{"formula": "(001)-oriented BiKO2 surface", "sg": "C2/c, #15", "case": "O-terminated, with KBi beneath, from the bulk band edges", "xc": "HSE06", "electron affinity (EA) [eV]": 2.12}
{"formula": "K4NdDy3Te8", "sg": "R-3m", "case": "Dy and Nd on each other's sites, charge: 0", "xc": "r2SCAN+rVV10", "swap energy ΔE_swap for two nearby atoms [eV]": -0.02}
{"formula": "Sn2Bi2Te5", "sg": "P-3m1, #164", "xc": "r2SCAN+rVV10", "volume per atom [Å^3/atom]": 33.9}
{"formula": "Ir2CaP2", "sg": "P3_221, #154", "case": "point defect O_P", "xc": "HSE06", "(-1/0) defect level above the top of the valence band [eV]": 0.00, "(-1/0) defect level below the bottom of the conduction band [eV]": 0.72}